First-principles data

crystal  space group  case  method  remark  result
PdPtGe  No. 129  (100) face, 3.8 Å thick  r²SCAN  doubtful  electronic DOS in a window of about ±0.2 eV centered on the Fermi energy 0.394 states/eV per atom
MgLa2Ni3Sb4  No. 115  neutral Sb self-interstitial, vs. pure elements, 30 atoms/cell  r²SCAN  -  energy of formation 2.96 eV
Rb2Co2NiS4  No. 69  -  GGA-PBEsol  -  computed ε(lowest unoccupied) − ε(highest occupied) 0.127 eV
Sc4SiPS2  -  (100) thin film, roughly 10 Å in thickness, outermost Sc sites occupied by Lu  SOGGA  doubtful  electronic DOS in a window of about ±0.2 eV centered on the Fermi energy 0.255 states/eV per atom